At the MACE-MPA-0+D3(BJ) (machine-learned potential) level, SnZnAg2S3Te (space group Cm) shows a cell volume per atom of 24.3 Å³ per atom.
According to PET-OMAD-S (machine-learned potential), AlIn2PAs2 (space group Cm) has a bulk modulus of 62 GPa.
According to PET-OMat-S (machine-learned potential), BiSc2SbSe2 (space group P4mm) has a cell volume per atom of 25.1 Å³ per atom.
At the r2SCAN meta-GGA level, europium palladium copper phosphide (Eu2PdCuP2) (space group P-6m2) (in the unit cell of Ca2PdCuP2) shows a net magnetization of 2.25 μB per atom.
At the B3LYP level, Sc3AlN4 (space group C2/m) (+1.5% biaxial strain in the (001) plane, other dimensions held) shows a calculated minimum vertical band gap of 2.806 eV.
According to rigid-ion Morse (force field), cubic perovskite ZrBaO3 ([001] axis strained uniaxially by -2%) has an elastic strain energy of 6.955 meV per atom and a uniaxial stress (+ tensile, − compressive) of -7.819 GPa.
At the DFT (PBEsol) level, Sc2SSe2 (space group Immm) (at 2 GPa) shows a cell volume per atom of 21.4 Å³ per atom.
At the DFT (PBEsol) level, the Mg-Zr-Hg compound Mg2Zr2Hg (space group I4/mmm) shows an electronic density of states near the Fermi level (within about 0.2 eV) of 0.907 states/eV per atom.
At the optB88-vdW level, the Al-Ru-Pd compound Al2RuPd (space group Fm-3m) shows an E_f of -0.77 eV per atom.
At the r2SCAN meta-GGA level, trigonal silver fulminate (AgNCO) (remark: doubtful: two programs disagree under PBEsol) shows a cell length a of 15.57 Å. Experiment gives AgNCO (R-3) a = 15.427, c = 5.726 Å (trigonal, single crystal, X-ray diffraction).
At the DFT (PBEsol) level, the Ti-Cu-Ir compound TiCu2Ir (space group Pmm2) shows an electronic density of states near the Fermi level (within about 0.2 eV) of 0.529 states/eV per atom, an average band velocity magnitude at EF of 3.556 10⁵ m/s, a VRH shear modulus G of 78.27 GPa, a Hill-averaged Young's modulus of 207.2 GPa, a ħω_p (directional average) of 3.971 eV and a direction-averaged ρλ of 13.28 10⁻¹⁶ Ω m².
According to r2SCAN meta-GGA, ZnHgSSe (space group P3m1) (+3% biaxial strain in (0001), no Poisson relaxation) has an avg. NN distance rNN of 2.501 Å, a minimum first-shell distance around Hg of 2.564 Å and a longest Hg–neighbour distance in the first coordination sphere of 2.661 Å.
At the DFT-LDA level, MoPAs (space group Cmc2_1) shows a cell volume per atom of 15.2 Å³ per atom.
At the DFT-LDA level, manganese iron selenide (MnFeSe2) (space group P-4m2) (remark: without LO-TO splitting) shows a top zone-centre optical mode of 359 cm-1.
According to DFT-LDA, indium aluminum nitride (InAlN2) (space group R-3m) has a calculated bandgap energy of 1.82 eV. As measured, Al0.5In0.5N (alloy, wurtzite, P63mc) has an optical gap of 2.56 eV (film, sputtered on sapphire, degenerate n-type 10^20-10^21 cm-3, Burstein-Moss shifted).
At the r2SCAN meta-GGA level, the Ba-Au compound BaAu3 (space group R-3m) shows an electron-phonon resistivity at 300 K of 26.1 uOhm cm.